Calculated properties

The (100) facet of europium palladium germanide (EuPdGe3) [I4mm, No. 107] (6.6 Å slab) was studied in HISS (remark: doubtful: it includes the strain energy of another functional's geometry), where its surface energy γ equals 0.81 J/m2.